Calculated properties

Rb₄KF₅ (I4/m) | r²SCAN shifted to the HSE06 gap | direct-transition absorption onset at α = 1 × 10⁴ cm⁻¹: 7.83 eV | calculated excess of the optical onset over the energy gap: 0.12 eV | direct-transition absorption onset at α = 10 × 10⁴ cm⁻¹: 8.76 eV | linear absorption coefficient (direct transitions, 589 nm): 0.00 per μm | photovoltaic efficiency limit of a 0.5 μm film from direct optical transitions: 0.0 %
vanadyl difluoride (P1) | r²SCAN+U | heat of formation: -2.9 eV per atom